DFT results

We ran r2SCAN ΔSCF on r2SCAN+rVV10 geometries on a surface Ru atom (bonded to 9 Ru, and to Nb of the adsorbate; 0.1 Å below the adsorbate-free surface's top heavy atom) beside intact adsorbed NbCl5 on clean (0001) surface of ruthenium (coverage 0.99 per nm²) (remark: its lab check passed, but had no case like this) and found that its BE(Ru 3d5/2) relative to the Fermi edge with single-line experimental calibration is 279.63 eV, its Ru 3d5/2 core-level shift with respect to the substrate line is -0.36 eV, its initial-state contribution to the Ru 3d5/2 core-level shift relative to the substrate peak is -0.41 eV and its final-state component of the Ru 3d5/2 CLS (referenced to the substrate line) is 0.05 eV.